## cubic SrF2 (Fm-3m)
PBEsol results
static permittivity: 7
lab value: static permittivity 6.3 (fluorite, 200 K)

## InGaAlN3 (P3m1)
PBEsol results
remark: doubtful
static permittivity: 11

## LiMgN (No. 216)
PBEsol results
static permittivity: 10

## rock salt CaS
PBEsol results
static permittivity: 12
lab value: static permittivity 9.3

## ordered Na₀.₅Li₁.₅Te (No. 224)
PBEsol results
static permittivity: 10

## ordered Sc₀.₅In₀.₅N (No. 123), under biaxial strain of -2% in the (001) plane
PBEsol results
remark: doubtful
static permittivity: 63

## SnSiO₃ (No. 148)
PBEsol results
static permittivity: 10

## ordered Mg₀.₂₅Zn₀.₇₅Se (No. 121)
PBEsol results
static permittivity: 9

## Sr3CaZn2N4 (Amm2)
PBEsol results
remark: doubtful
static permittivity: 23

## ordered Sc₀.₅Al₀.₅N (No. 166), [0001], [11-20] shear strain component = +2.25%
PBEsol results
static permittivity: 32

## LaScO3 (P-6m2)
PBEsol results
static permittivity: 17
lab value: LaScO3 (Pnma): static permittivity 30 (298 K)

## Na₃YLu₂S₆ (No. 12)
PBEsol results
static permittivity: 13

## ordered Sc₀.₂₅Ga₀.₂₅Al₀.₅N (No. 99)
PBEsol results
remark: doubtful
static permittivity: 44

## Y₂AsPO₈ (No. 119)
PBEsol results
static permittivity: 10

## Hg₃PbF₈ (No. 221)
PBEsol results
static permittivity: 13

## BeTe (F-43m)
PBEsol results
static permittivity: 9